Computed values

Vacancies created by randomly removing Rh atoms in rhodium silicide (RhSi) (P2_13) (concentration 12% on the rhodium sublattice, 6.2 per 100 sites overall, frozen ions, orientationally averaged) was studied in r2SCAN + Kubo-Greenwood on PBEsol geometries (remark: not checked against measurements; the true value may be far higher, owing to localization; the host has few or slow carriers, so it may be off severalfold), where its electrical resistivity in the T → 0 limit equals 344 μΩ cm and its ρ_res/c (c = defect concentration) equals 55 μΩ cm per % of sites. Within PBEsol + Kubo-Greenwood, randomly placed N atoms on C sites in TaC (Fm-3m) (2.9 per 100 lattice sites, or 6% of the C sites, atoms at rest, averaged over directions) (remark: not checked against measurements; the extrapolation to zero broadening is over 20% unsure) is found to have an electrical resistivity in the T → 0 limit of 7.8 μΩ cm and a ρ_res/c (c = defect concentration) of 2.7 μΩ cm per % of sites. Si randomly substituted for Ta in tantalum nitride (TaN) (P-6m2) (concentration 12% on the tantalum sublattice, 5.9 per 100 sites overall, frozen ions, orientationally averaged) was studied in LDA + Kubo-Greenwood on PBEsol geometries (remark: not checked against measurements; the cells have too few levels near the Fermi level for a sure extrapolation; unreliable and perhaps mostly an artifact, as the method gives even the perfect crystal a sizable resistivity; the host has few or slow carriers, so it may be off severalfold), where its electrical resistivity in the T → 0 limit equals 623 μΩ cm and its ρ_res/c (c = defect concentration) equals 110 μΩ cm per % of sites. Within LDA + Kubo-Greenwood on PBEsol geometries, Mo randomly substituted for Al in intermetallic RuAl (Pm-3m) (concentration 6% on the aluminum sublattice, 2.8 per 100 sites overall, frozen ions, orientationally averaged) (remark: not checked against measurements) is found to have an electrical resistivity in the T → 0 limit of 14.9 μΩ cm and a ρ_res/c (c = defect concentration) of 5.3 μΩ cm per % of sites. Al3V with an amorphous structure (melt-quenched, frozen ions) was studied in r2SCAN + Kubo-Greenwood on PBEsol geometries (remark: this method missed its lab check on glasses; a learned potential made the glass), where its residual (temperature-independent) part of the resistivity equals 172 μΩ cm. Within LDA + Kubo-Greenwood on PBEsol geometries, randomly placed Ni vacancies in NiAl (Pm-3m) (6.1 per 100 lattice sites, or 12% of the Ni sites, atoms at rest, averaged over directions) (remark: not checked against measurements) is found to have an electrical resistivity in the T → 0 limit of 20.0 μΩ cm and a ρ_res/c (c = defect concentration) of 3.3 μΩ cm per % of sites. Si randomly substituted for W in tungsten silicide (WSi2) (I4/mmm) (concentration 17% on the tungsten sublattice, 5.8 per 100 sites overall, frozen ions, orientationally averaged) was studied in LDA + Kubo-Greenwood on PBEsol geometries (remark: not checked against measurements; the host has few or slow carriers, so it may be off severalfold), where its electrical resistivity in the T → 0 limit equals 272 μΩ cm and its ρ_res/c (c = defect concentration) equals 47 μΩ cm per % of sites. Randomly placed Pd atoms on Si sites in PdSi (Pnma) (6.2 per 100 lattice sites, or 12% of the Si sites, atoms at rest, averaged over directions) was studied in r2SCAN + Kubo-Greenwood on PBEsol geometries (remark: not checked against measurements; a cell changed shape, which a film might not allow), where its electrical resistivity in the T → 0 limit equals 97.9 μΩ cm and its ρ_res/c (c = defect concentration) equals 16 μΩ cm per % of sites. Within PBEsol + Kubo-Greenwood, vacancies created by randomly removing Ti atoms in titanium silicide (Ti5Si3) (P6_3/mcm) (concentration 10% on the titanium sublattice, 6.2 per 100 sites overall, frozen ions, orientationally averaged) (remark: not checked against measurements; the host has few or slow carriers, so it may be off severalfold) is found to have an electrical resistivity in the T → 0 limit of 246 μΩ cm and a ρ_res/c (c = defect concentration) of 39 μΩ cm per % of sites. Within LDA + Kubo-Greenwood on PBEsol geometries, vacancies created by randomly removing Al atoms in intermetallic Al3Ti (I4/mmm) (D0₂₂ structure, 3.1 defects per 100 lattice sites, i.e. 4% of the Al sublattice, static lattice, directionally averaged) (remark: not checked against measurements) is found to have an electrical resistivity in the T → 0 limit of 67.9 μΩ cm and a ρ_res/c (c = defect concentration) of 22 μΩ cm per % of sites. Within LDA + Kubo-Greenwood on PBEsol geometries, vacancies created by randomly removing Sc atoms in intermetallic Al3Sc (Pm-3m) (concentration 48% on the scandium sublattice, 12.0 per 100 sites overall, frozen ions, orientationally averaged) (remark: not checked against measurements) is found to have an electrical resistivity in the T → 0 limit of 71.8 μΩ cm and a ρ_res/c (c = defect concentration) of 6.0 μΩ cm per % of sites. Si randomly substituted for Cu in Cu (Fm-3m) (N_defects/N_sites = 5.8/100, static ions, directional average) was studied in PBEsol + Kubo-Greenwood (remark: not checked against measurements), where its electrical resistivity in the T → 0 limit equals 14.6 μΩ cm and its ρ_res/c (c = defect concentration) equals 2.5 μΩ cm per % of sites. Within r2SCAN + Kubo-Greenwood on PBEsol geometries, Si randomly substituted for Ru in ruthenium silicide (RuSi) (Pm-3m) (concentration 6% on the ruthenium sublattice, 2.8 per 100 sites overall, frozen ions, orientationally averaged) (remark: not checked against measurements; the extrapolation to zero broadening is over 20% unsure) is found to have an electrical resistivity in the T → 0 limit of 23.9 μΩ cm and a ρ_res/c (c = defect concentration) of 8.4 μΩ cm per % of sites. Mo randomly substituted for Al in intermetallic Mo3Al (Pm-3n) (concentration 48% on the aluminum sublattice, 12.0 per 100 sites overall, frozen ions, orientationally averaged) was studied in r2SCAN + Kubo-Greenwood on PBEsol geometries (remark: not checked against measurements), where its electrical resistivity in the T → 0 limit equals 81.0 μΩ cm and its ρ_res/c (c = defect concentration) equals 6.8 μΩ cm per % of sites. Antisite disorder in NiSi (Pnma) (long-range order parameter 0.90, where 1 is ordered and 0 random, atoms at rest, averaged over directions) was studied in r2SCAN + Kubo-Greenwood on PBEsol geometries (remark: not checked against measurements), where its electrical resistivity in the T → 0 limit equals 61.1 μΩ cm. Within r2SCAN + Kubo-Greenwood on PBEsol geometries, H randomly substituted for N in hafnium nitride (HfN) (Fm-3m) (concentration 6% on the nitrogen sublattice, 2.9 per 100 sites overall, frozen ions, orientationally averaged) (remark: not checked against measurements) is found to have an electrical resistivity in the T → 0 limit of 29.1 μΩ cm and a ρ_res/c (c = defect concentration) of 10 μΩ cm per % of sites. Vacancies created by randomly removing Al atoms in intermetallic Al3Hf (I4/mmm) (D0₂₂ structure, 6.2 defects per 100 lattice sites, i.e. 8% of the Al sublattice, static lattice, directionally averaged) was studied in r2SCAN + Kubo-Greenwood on PBEsol geometries (remark: not checked against measurements), where its electrical resistivity in the T → 0 limit equals 112 μΩ cm and its ρ_res/c (c = defect concentration) equals 18 μΩ cm per % of sites. P randomly substituted for Si in molybdenum silicide (MoSi2) (I4/mmm) (concentration 5% on the silicon sublattice, 3.2 per 100 sites overall, frozen ions, orientationally averaged) was studied in LDA + Kubo-Greenwood on PBEsol geometries (remark: not checked against measurements; over 15% unsure, as the sampled cells differ; the extrapolation to zero broadening is over 20% unsure; unreliable and perhaps mostly an artifact, as the method gives even the perfect crystal a sizable resistivity; the host has few or slow carriers, so it may be off severalfold), where its electrical resistivity in the T → 0 limit equals 12.1 μΩ cm and its ρ_res/c (c = defect concentration) equals 3.8 μΩ cm per % of sites. Within r2SCAN + Kubo-Greenwood on PBEsol geometries, vacancies created by randomly removing N atoms in tantalum nitride (Ta2N) (P-3m1) (concentration 9% on the nitrogen sublattice, 3.0 per 100 sites overall, frozen ions, orientationally averaged) (remark: not checked against measurements; over 15% unsure, as the sampled cells differ) is found to have an electrical resistivity in the T → 0 limit of 48.0 μΩ cm and a ρ_res/c (c = defect concentration) of 16 μΩ cm per % of sites. Vacancies created by randomly removing Pt atoms in intermetallic Pt2Al3 (P-3m1) (concentration 15% on the platinum sublattice, 6.0 per 100 sites overall, frozen ions, orientationally averaged) was studied in PBEsol + Kubo-Greenwood (remark: not checked against measurements; over 15% unsure, as the sampled cells differ; spin-orbit coupling, which is left out, would probably raise it), where its electrical resistivity in the T → 0 limit equals 57.1 μΩ cm and its ρ_res/c (c = defect concentration) equals 9.5 μΩ cm per % of sites. Within PBEsol + Kubo-Greenwood, vacancies created by randomly removing Mo atoms in molybdenum nitride (Mo2N) (I4_1/amd) (concentration 5% on the molybdenum sublattice, 3.1 per 100 sites overall, frozen ions, orientationally averaged) (remark: not checked against measurements; the perfect host distorts too; even the perfect host changes shape in PBEsol, so it may not keep this structure) is found to have an electrical resistivity in the T → 0 limit of 90.4 μΩ cm and a ρ_res/c (c = defect concentration) of 29 μΩ cm per % of sites. Randomly placed C vacancies in WC (P-6m2) (11.8 per 100 lattice sites, or 24% of the C sites, atoms at rest, averaged over directions) was studied in r2SCAN + Kubo-Greenwood on PBEsol geometries (remark: not checked against measurements), where its electrical resistivity in the T → 0 limit equals 171 μΩ cm and its ρ_res/c (c = defect concentration) equals 15 μΩ cm per % of sites. Randomly placed interstitial O atoms in Pd2Si (P-62m) (12.2 per 100 lattice sites, atoms at rest, averaged over directions) was studied in r2SCAN + Kubo-Greenwood on PBEsol geometries (remark: not checked against measurements; from only two cells; part may come from the host's own distortion; the lattice partly rebuilt itself on relaxing; a cell changed shape, which a film might not allow), where its electrical resistivity in the T → 0 limit equals 197 μΩ cm and its ρ_res/c (c = defect concentration) equals 16 μΩ cm per % of sites. Within LDA + Kubo-Greenwood on PBEsol geometries, randomly placed Lu vacancies in Al2Lu (Fd-3m) (5.9 per 100 lattice sites, or 18% of the Lu sites, atoms at rest, averaged over directions) (remark: not checked against measurements) is found to have an electrical resistivity in the T → 0 limit of 90.2 μΩ cm and a ρ_res/c (c = defect concentration) of 15 μΩ cm per % of sites. Randomly placed interstitial H atoms in TiSi2 (Fddd) (11.9 per 100 lattice sites, atoms at rest, averaged over directions) was studied in r2SCAN + Kubo-Greenwood on PBEsol geometries (remark: not checked against measurements; the extrapolation to zero broadening is over 20% unsure), where its electrical resistivity in the T → 0 limit equals 17.4 μΩ cm and its ρ_res/c (c = defect concentration) equals 1.5 μΩ cm per % of sites. Randomly placed Si vacancies in OsSi (Pm-3m) (6.1 per 100 lattice sites, or 12% of the Si sites, atoms at rest, averaged over directions) was studied in PBEsol + Kubo-Greenwood (remark: not checked against measurements; spin-orbit coupling, which is left out, would probably raise it), where its electrical resistivity in the T → 0 limit equals 26.5 μΩ cm and its ρ_res/c (c = defect concentration) equals 4.3 μΩ cm per % of sites. Within r2SCAN + Kubo-Greenwood on PBEsol geometries, vacancies created by randomly removing Al atoms in intermetallic Ni2Al3 (P-3m1) (concentration 5% on the aluminum sublattice, 3.0 per 100 sites overall, frozen ions, orientationally averaged) (remark: not checked against measurements; over 15% unsure, as the sampled cells differ) is found to have an electrical resistivity in the T → 0 limit of 40.7 μΩ cm and a ρ_res/c (c = defect concentration) of 14 μΩ cm per % of sites. Within PBEsol + Kubo-Greenwood, O atoms dispersed at random in the lattice interstices of nickel silicide (NiSi2) (Fm-3m) (N_defects/N_sites = 2.9/100, static ions, directional average) (remark: not checked against measurements) is found to have an electrical resistivity in the T → 0 limit of 60.8 μΩ cm and a ρ_res/c (c = defect concentration) of 21 μΩ cm per % of sites. Within LDA + Kubo-Greenwood on PBEsol geometries, Rh65C35 with an amorphous structure (melt-quenched, frozen ions) (remark: the same calculation in r2SCAN missed its lab check on glasses; some light atoms bonded to each other; a learned potential made the glass) is found to have a residual (temperature-independent) part of the resistivity of 137 μΩ cm. Al randomly substituted for W in W (Im-3m) (N_defects/N_sites = 3.0/100, static ions, directional average) was studied in PBEsol + Kubo-Greenwood (remark: not checked against measurements; spin-orbit coupling, which is left out, would probably raise it), where its electrical resistivity in the T → 0 limit equals 21.6 μΩ cm and its ρ_res/c (c = defect concentration) equals 7.2 μΩ cm per % of sites. B atoms dispersed at random in the lattice interstices of Rh (Fm-3m) (N_defects/N_sites = 5.8/100, static ions, directional average) was studied in LDA + Kubo-Greenwood on PBEsol geometries (remark: not checked against measurements), where its electrical resistivity in the T → 0 limit equals 8.6 μΩ cm and its ρ_res/c (c = defect concentration) equals 1.5 μΩ cm per % of sites. Within PBEsol + Kubo-Greenwood, Al randomly substituted for Ta in Ta (Im-3m) (N_defects/N_sites = 12.0/100, static ions, directional average) (remark: not checked against measurements) is found to have an electrical resistivity in the T → 0 limit of 58.6 μΩ cm and a ρ_res/c (c = defect concentration) of 4.9 μΩ cm per % of sites.